Compound & Space group & Case & Method & Remark & Result & measured \\
\hline
AlAsB2P2 & Imm2, orthorhombic & - & HSE06@PBE & - & calculated band gap 0.96 eV & - \\
CGe4Si4Sn & R3m, rhombohedral & - & PBE & - & density of states within about 0.2 eV of the Fermi level 0.120 states/eV per atom & - \\
intermetallic NiCu & Cmmm, orthorhombic & - & PET-OMat-S (machine-learned potential) & - & volume 11.2 Å³/atom & - \\
intermetallic GaPt7 & Fm-3m, cubic & - & PBEsol & - & density of states within about 0.2 eV of the Fermi level 1.133 states/eV per atom & - \\
CeO2 (cerium oxide) & P4_2/mnm, tetragonal & - & PBE & - & density 5.946 g/cm³; mean distance to the nearest neighbour 2.269 Å; lattice constant a 5.148 Å; lattice constant c 3.627 Å; shortest distance from Ce to another atom 2.269 Å & CeO2 (Fm-3m): density = 7.22 g/cm³ \\
CNNb2 & Imm2, orthorhombic & - & r²SCAN & - & volume 11.4 Å³/atom & - \\
Tl8TeS3Se4 & P3m1 & - & r²SCAN+D3(BJ) & - & volume 30.8 Å³/atom & - \\
C2N2Nb3V & R3m, rhombohedral & - & r²SCAN & - & formation energy -0.89 eV/atom & - \\
CdCoO2 (cadmium cobalt oxide) & Pmmm, orthorhombic & at 4.5 gigapascals & PBEsol & - & density of states within about 0.4 eV of the Fermi level 0.895 states/eV per atom; largest spin moment on one atom 2.411 μB & - \\
CdZn2O3 & Imm2 & - & PBEsol & - & lowest optical phonon at the zone centre (negative if imaginary) 75.31 cm⁻¹ & - \\
Y2Ge2O7 & C2/m & - & PET-OMAD-S (machine-learned potential) & - & bulk modulus 125 GPa & - \\
famatinite Cu3S4Sb & - & ε_biax = +0.75% in the (001) plane & PBEsol & - & energy relative to the unstrained cell 0.475 meV/atom; mean in-plane stress, positive in tension 0.584 GPa & - \\
InGa5Al2As8 (indium gallium aluminum arsenide) & Cm, monoclinic & - & PBEsol & - & volume 23.4 Å³/atom & - \\
AlW7 & P2/m & - & optB88-vdW & - & density of states within about 0.2 eV of the Fermi level 0.496 states/eV per atom & - \\
FMoP & P-6m2, hexagonal & - & LDA & doubtful & density of states within about 0.2 eV of the Fermi level 1.060 states/eV per atom & - \\
Cs3FeF5 & P4/mbm & - & r²SCAN & - & net magnetic moment 0.45 μB/atom & - \\
Cs2LiBiCl6 (cesium lithium bismuth chloride) & P4/mmm, tetragonal & - & r²SCAN & doubtful: it includes the strain energy of another functional's geometry & formation energy -1.77 eV/atom & - \\
EuPdSi3 & Cmmm & - & PBE+U & - & formation energy -0.47 eV/atom & - \\
Ge2Ni3SiTi3 & P-6, hexagonal & - & PBEsol & - & formation energy -0.76 eV/atom & - \\
GeS2Se2Sn & - & two-dimensional (2D) nanosheet, uniaxially strained by +1% along a shortest lattice vector & PBEsol & - & ionization energy 5.88 eV & - \\
intermetallic Rh3Cu3Al2 & R-3m, rhombohedral & - & PBEsol & - & density of states within about 0.2 eV of the Fermi level 0.741 states/eV per atom & - \\
NbMoTe4 (niobium molybdenum telluride) & P-6m2, hexagonal & - & rVV10 & - & volume 27.2 Å³/atom & - \\
TaWSi4 (tantalum tungsten silicide) & C2/m, monoclinic & [100] axis strained uniaxially by -3% & PBE & - & volume 13.9 Å³/atom & - \\
Ag2HgSiTe4 & I-42m & - & MACE-MPA-0+D3(BJ) (machine-learned potential) & - & shear modulus (Hill average) 10.29 GPa; Young's modulus (Hill average) 28.57 GPa; elastic constant C11 51.35 GPa; elastic constant C12 38.39 GPa; elastic constant C13 38.55 GPa; elastic constant C33 48.21 GPa & - \\
InGaSn2O6 & R3 & - & PBE & - & density 6.552 g/cm³; mean distance to the nearest neighbour 2.095 Å; lattice constant a 5.576 Å; lattice constant c 14.63 Å; mean distance from the In site to its 3 nearest neighbours 2.162 Å & - \\
Ti5TaC6 & C2/m & - & PBEsol & - & density of states within about 0.4 eV of the Fermi level 0.209 states/eV per atom & - \\
Co5Ga3Al2 & R-3m & - & MACE-MPA-0 (machine-learned potential) & - & bulk modulus 184 GPa & - \\
N2OTiZr & Cc, monoclinic & ε_biax = -2% in the (001) plane & PBE & - & volume 11.6 Å³/atom & - \\
Sr2HfTiO6 & I4/m & - & PW91 & doubtful & hole mass (harmonic mean over directions) 1.973 m_e & - \\
CaGa3H3Si3Sr2 & R3, rhombohedral & - & r²SCAN & - & calculated band gap 0.64 eV & - \\
HfZrS4 (hafnium zirconium sulfide) & P3m1, trigonal & - & r²SCAN+D3(BJ) & - & calculated band gap 1.26 eV & - \\
InNPSc & P3m1, trigonal & - & PET-OMat-S (machine-learned potential) & - & formation energy -0.67 eV/atom & - \\